Computed values

| Crystal | Symmetry | System | Functional | Remark | Isotropic ¹H hyperfine coupling a [MHz] | Axial ¹H hyperfine coupling b (A∥ = a + 2b) [MHz] | Net spin on the atom (in its Voronoi cell) [electrons] |
|---|---|---|---|---|---|---|---|
| θ-Al2O3 | No. 12 | complex of an interstitial H atom and an interstitial H atom, charge +1, spin 1/2, about C1 symmetry, nucleus: H with 1 O at 1.55 Å, part of the defect and with the most spin | r2SCAN on HSE06 geometries | this charge is never the stable one | 1013 | 7.98 | 0.546 |